O vacancy near the Si(001)/SiO2 boundary (model no. 3), 5.7 Å into the amorphous SiO2 from interface 1, total charge 0, reaction: Si-Si + a free H atom → Si• + H-Si, or a bridge of H by LC-ωPBE (remark: one path at one site in one model; not checked against measurements) => forward barrier 0.05 eV, reverse barrier 2.25 eV, reaction energy (final less initial state) -2.20 eV